{"compound": "Rh3Fe3SiGe2", "space_group": "P-6", "method": "SevenNet-l3i5 (machine-learned potential)", "remark": "doubtful: the cell and its end members may not have kept one structure", "mixing energy relative to FeRhGe and FeRhSi in the P-62m structure [meV/atom]": 17.50}